DFT results

[Au(C₆H₅N₃)(OH)(H₂O)₂]²⁺ complex in water, square planar, singlet, ligand bound by 1 ring N, protonated at ring N; ligand, in any protonation state: benzotriazole | ωB97M-V/SMD//B3LYP-D4 with no outer waters | HOMO energy level (E_HOMO): -9.680 eV | ε_LUMO (orbital may be diffuse): -1.833 eV | continuum solvation free energy ΔG_solv: -864.8 kJ mol⁻¹ | μ about the COM: 8.29 D
[Sb(C₂H₃O₂)(OH)₃]⁻ in aqueous solution, seesaw, singlet, ligand bound by 1 carboxyl O; ligand, in any protonation state: acetate | ωB97M-V/SMD//B3LYP-D4 with no outer waters | HOMO energy level (E_HOMO): -9.118 eV | ε_LUMO (orbital may be diffuse): 1.037 eV | continuum solvation free energy ΔG_solv: -285.7 kJ mol⁻¹ | μ about the COM: 8.84 D
[Co(NH₂OH)₂(H₂O)₄]²⁺ complex in water, octahedral, quartet, ligand bound by 1 O on N and 1 amine N, protonated at O on N and amine N; ligand, in any protonation state: hydroxylamine | ωB97M-V/SMD//B3LYP-D4 with no outer waters | HOMO energy level (E_HOMO): -9.852 eV | ε_LUMO (orbital may be diffuse): 0.424 eV | continuum solvation free energy ΔG_solv: -902.7 kJ mol⁻¹ | μ about the COM: 9.82 D
[Sc(H₂PO₄)(H₂O)₅]²⁺ complex in water, octahedral, singlet, ligand bound by 1 phosphoryl O, protonated at phosphoryl O ×2; ligand, in any protonation state: phosphate | ωB97M-V/SMD//B3LYP-D4 with no outer waters | HOMO energy level (E_HOMO): -11.307 eV | ε_LUMO (orbital may be diffuse): 0.321 eV | continuum solvation free energy ΔG_solv: -964.6 kJ mol⁻¹ | μ about the COM: 21.85 D
aqueous [VO₂(H₂O)₄]⁺ ion, distorted octahedral, singlet | ωB97M-V/SMD//B3LYP-D4 with no outer waters | HOMO energy level (E_HOMO): -10.838 eV | ε_LUMO (orbital may be diffuse): -0.343 eV | continuum solvation free energy ΔG_solv: -408.0 kJ mol⁻¹ | μ about the COM: 14.75 D
[TeF₆(OH)]⁻ in aqueous solution, pentagonal bipyramidal, singlet | ωB97M-V/SMD//B3LYP-D4 with no outer waters | HOMO energy level (E_HOMO): -12.232 eV | ε_LUMO (orbital may be diffuse): -1.673 eV | continuum solvation free energy ΔG_solv: -223.9 kJ mol⁻¹ | μ about the COM: 3.49 D
aqueous [SrCl(H₂O)₇]⁺ ion, square antiprismatic, singlet | ωB97M-V/SMD//B3LYP-D4 with no outer waters | HOMO energy level (E_HOMO): -9.801 eV | ε_LUMO (orbital may be diffuse): 0.303 eV | continuum solvation free energy ΔG_solv: -369.3 kJ mol⁻¹ | μ about the COM: 15.94 D
C₆H₅O₂(1−) (solvent: water), singlet, protonated at phenolic O; ligand, in any protonation state: catecholate | ωB97M-V/SMD//B3LYP-D4 with no outer waters | HOMO energy level (E_HOMO): -7.154 eV | ε_LUMO (orbital may be diffuse): 1.210 eV | continuum solvation free energy ΔG_solv: -247.5 kJ mol⁻¹ | μ about the COM: 6.09 D
[Co(NH₂OH)(H₂O)₅]²⁺ complex in water, octahedral, quartet, ligand bound by 1 O on N, protonated at amine N; ligand, in any protonation state: hydroxylamine | ωB97M-V/SMD//B3LYP-D4 with no outer waters | HOMO energy level (E_HOMO): -10.115 eV | ε_LUMO (orbital may be diffuse): 0.384 eV | continuum solvation free energy ΔG_solv: -878.4 kJ mol⁻¹ | μ about the COM: 4.75 D
[In(NH₃)₃(H₂O)₃]³⁺ dissolved in water, octahedral, singlet | ωB97M-V/SMD//B3LYP-D4 with no outer waters | HOMO energy level (E_HOMO): -12.199 eV | ε_LUMO (orbital may be diffuse): -0.064 eV | continuum solvation free energy ΔG_solv: -1852.5 kJ mol⁻¹ | μ about the COM: 3.21 D
[Ni(C₂H₆O₂)(H₂O)₄]²⁺ complex in water, octahedral, triplet, ligand bound by 2 alcohol OH, protonated at coordinated alcohol O ×2; ligand, in any protonation state: ethylene glycol | ωB97M-V/SMD//B3LYP-D4 with no outer waters | HOMO energy level (E_HOMO): -11.069 eV | ε_LUMO (orbital may be diffuse): 0.415 eV | continuum solvation free energy ΔG_solv: -880.2 kJ mol⁻¹ | μ about the COM: 5.49 D
[Co(C₂H₃N₃)(H₂O)₅]³⁺ dissolved in water, octahedral, singlet, ligand bound by 1 ring N, protonated at ring N; ligand, in any protonation state: 1,2,4-triazole | ωB97M-V/SMD//B3LYP-D4 with no outer waters | HOMO energy level (E_HOMO): -11.183 eV | ε_LUMO (orbital may be diffuse): -1.415 eV | continuum solvation free energy ΔG_solv: -1816.7 kJ mol⁻¹ | μ about the COM: 5.00 D
aqueous [Cd(NH2OH)(H2O)5]²⁺, octahedral, singlet, ligand bound by 1 amine N, protonated at O on N; ligand, in any protonation state: hydroxylamine | ωB97M-V/SMD//B3LYP-D4 with no outer waters | HOMO energy level (E_HOMO): -11.158 eV | ε_LUMO (orbital may be diffuse): 0.289 eV | continuum solvation free energy ΔG_solv: -868.5 kJ mol⁻¹ | μ about the COM: 3.84 D
[ZrF₂(OH)₃(H₂O)]⁻ in aqueous solution, octahedral, singlet | ωB97M-V/SMD//B3LYP-D4 with no outer waters | HOMO energy level (E_HOMO): -10.518 eV | ε_LUMO (orbital may be diffuse): 0.671 eV | continuum solvation free energy ΔG_solv: -346.4 kJ mol⁻¹ | μ about the COM: 8.32 D
C₆H₈N₃O₂(1−) (solvent: water), singlet, protonated at ring N; ligand, in any protonation state: L-histidinate | ωB97M-V/SMD//B3LYP-D4 with no outer waters | HOMO energy level (E_HOMO): -8.426 eV | ε_LUMO (orbital may be diffuse): 1.103 eV | continuum solvation free energy ΔG_solv: -278.2 kJ mol⁻¹ | μ about the COM: 8.77 D
[Ir(NH₃)₂(H₂O)₄]⁴⁺ ion in water, octahedral, doublet | ωB97M-V/SMD//B3LYP-D4 with no outer waters | HOMO energy level (E_HOMO): -12.660 eV | ε_LUMO (orbital may be diffuse): -4.184 eV | continuum solvation free energy ΔG_solv: -3414.5 kJ mol⁻¹ | μ about the COM: 3.05 D
aqueous [Ga(C₂H₆O₇P₂)(H₂O)₄]⁺ ion, octahedral, singlet, ligand bound by 2 phosphoryl O, protonated at alcohol O and phosphoryl O ×2; ligand, in any protonation state: 1-hydroxyethane-1,1-diphosphonate | ωB97M-V/SMD//B3LYP-D4 with no outer waters | HOMO energy level (E_HOMO): -10.118 eV | ε_LUMO (orbital may be diffuse): 0.353 eV | continuum solvation free energy ΔG_solv: -436.0 kJ mol⁻¹ | μ about the COM: 21.59 D
aqueous [Si(C4H5O6)(OH)3], tetrahedral, singlet, ligand bound by 1 alcohol O, protonated at alcohol O and carboxyl O ×2; ligand, in any protonation state: L-tartrate | ωB97M-V/SMD//B3LYP-D4 with no outer waters | HOMO energy level (E_HOMO): -10.634 eV | ε_LUMO (orbital may be diffuse): 0.598 eV | continuum solvation free energy ΔG_solv: -110.8 kJ mol⁻¹ | total dipole moment: 7.23 D
aqueous [Ru(C3H4N2)(OH)(H2O)4]⁺, octahedral, singlet, ligand bound by 1 ring N, protonated at ring N; ligand, in any protonation state: pyrazole | ωB97M-V/SMD//B3LYP-D4 with no outer waters | HOMO energy level (E_HOMO): -7.518 eV | ε_LUMO (orbital may be diffuse): 0.509 eV | continuum solvation free energy ΔG_solv: -300.5 kJ mol⁻¹ | μ about the COM: 6.02 D
aqueous [VO(C2H3O2)(OH)2(H2O)], distorted octahedral, singlet, ligand bound by 2 carboxyl O; ligand, in any protonation state: acetate | ωB97M-V/SMD//B3LYP-D4 with no outer waters | HOMO energy level (E_HOMO): -11.045 eV | ε_LUMO (orbital may be diffuse): -0.535 eV | continuum solvation free energy ΔG_solv: -71.0 kJ mol⁻¹ | total dipole moment: 2.21 D
[Fe(C₃H₇NO₂)(OH)(H₂O)₄]²⁺ complex in water, octahedral, sextet, ligand bound by 1 carboxyl O, protonated at amine N; ligand, in any protonation state: β-alaninate | ωB97M-V/SMD//B3LYP-D4 with no outer waters | HOMO energy level (E_HOMO): -10.637 eV | ε_LUMO (orbital may be diffuse): -1.317 eV | continuum solvation free energy ΔG_solv: -933.7 kJ mol⁻¹ | μ about the COM: 21.16 D
aqueous H3PO2, singlet, protonated at O; ligand, in any protonation state: hypophosphite | ωB97M-V/SMD//B3LYP-D4 with no outer waters | HOMO energy level (E_HOMO): -10.944 eV | ε_LUMO (orbital may be diffuse): 1.147 eV | continuum solvation free energy ΔG_solv: -50.0 kJ mol⁻¹ | total dipole moment: 4.95 D
aqueous CH3S⁻, singlet; ligand, in any protonation state: methanethiolate | ωB97M-V/SMD//B3LYP-D4 with no outer waters | HOMO energy level (E_HOMO): -6.916 eV | ε_LUMO (orbital may be diffuse): 1.245 eV | continuum solvation free energy ΔG_solv: -248.8 kJ mol⁻¹ | μ about the COM: 3.99 D
aqueous [SiF(OH)₃] complex, tetrahedral, singlet | ωB97M-V/SMD//B3LYP-D4 with no outer waters | HOMO energy level (E_HOMO): -12.320 eV | ε_LUMO (orbital may be diffuse): 0.574 eV | continuum solvation free energy ΔG_solv: -50.3 kJ mol⁻¹ | total dipole moment: 0.83 D
aqueous [MoF(OH)2(H2O)3], octahedral, quartet | ωB97M-V/SMD//B3LYP-D4 with no outer waters | HOMO energy level (E_HOMO): -7.327 eV | ε_LUMO (orbital may be diffuse): 0.538 eV | continuum solvation free energy ΔG_solv: -250.2 kJ mol⁻¹ | total dipole moment: 16.99 D
aqueous [Ag(NH₂OH)₂(H₂O)]⁺ ion, T-shaped, singlet, ligand bound by 2 amine N, protonated at O on N ×2; ligand, in any protonation state: hydroxylamine | ωB97M-V/SMD//B3LYP-D4 with no outer waters | HOMO energy level (E_HOMO): -9.819 eV | ε_LUMO (orbital may be diffuse): 0.696 eV | continuum solvation free energy ΔG_solv: -275.7 kJ mol⁻¹ | μ about the COM: 0.07 D
[PdCl₂(OH)(H₂O)]⁻ in aqueous solution, square planar, singlet | ωB97M-V/SMD//B3LYP-D4 with no outer waters | HOMO energy level (E_HOMO): -9.095 eV | ε_LUMO (orbital may be diffuse): 0.002 eV | continuum solvation free energy ΔG_solv: -271.8 kJ mol⁻¹ | μ about the COM: 8.57 D
[RuF₅(OH)]²⁻ dianion in the aqueous phase, octahedral, triplet | ωB97M-V/SMD//B3LYP-D4 with no outer waters | HOMO energy level (E_HOMO): -8.938 eV | ε_LUMO (orbital may be diffuse): -0.565 eV | continuum solvation free energy ΔG_solv: -862.2 kJ mol⁻¹ | μ about the COM: 3.06 D
[Al(OH)(H₂O)₅]²⁺ complex in water, octahedral, singlet | ωB97M-V/SMD//B3LYP-D4 with no outer waters | HOMO energy level (E_HOMO): -10.980 eV | ε_LUMO (orbital may be diffuse): 0.263 eV | continuum solvation free energy ΔG_solv: -978.7 kJ mol⁻¹ | μ about the COM: 7.22 D
[Au(C₂O₄)(H₂O)]⁻ in aqueous solution, linear, singlet, ligand bound by 1 carboxyl O; ligand, in any protonation state: oxalate | ωB97M-V/SMD//B3LYP-D4 with no outer waters | HOMO energy level (E_HOMO): -9.276 eV | ε_LUMO (orbital may be diffuse): 0.653 eV | continuum solvation free energy ΔG_solv: -420.0 kJ mol⁻¹ | μ about the COM: 30.15 D
[Ru(HO₂)(H₂O)₅]²⁺ complex in water, octahedral, doublet, ligand bound by 1 O, protonated at O; ligand, in any protonation state: peroxide | ωB97M-V/SMD//B3LYP-D4 with no outer waters | HOMO energy level (E_HOMO): -9.704 eV | ε_LUMO (orbital may be diffuse): -0.930 eV | continuum solvation free energy ΔG_solv: -957.6 kJ mol⁻¹ | μ about the COM: 7.72 D
[TaOF₃(OH)(H₂O)]⁻ in aqueous solution, distorted octahedral, singlet | ωB97M-V/SMD//B3LYP-D4 with no outer waters | HOMO energy level (E_HOMO): -10.812 eV | ε_LUMO (orbital may be diffuse): 0.832 eV | continuum solvation free energy ΔG_solv: -327.1 kJ mol⁻¹ | μ about the COM: 10.94 D